Q: What does r²SCAN molecular dynamics give for the recoil ejection of Ta from the surface of pristine Ta(100) (E_recoil = 9.841 eV, directed along the outward normal, on the topmost Ta (9 Ta–Ta bonds to the slab), A_cell = 0.87 nm², T = 0 K, single run)?
A: The kinetic energy of the Ta along the normal (at 16.53 fs) is 8.81 eV, the kinetic energy of the Ta along the normal (at 35.06 fs) is 6.83 eV, the kinetic energy of the Ta along the normal (at 52.64 fs) is 5.22 eV, the kinetic energy of the Ta along the normal (at 77.42 fs) is 3.55 eV, the kinetic energy of the Ta along the normal (at 107.81 fs) is 2.30 eV and the kinetic energy of the Ta along the normal (at 143.53 fs) is 1.49 eV.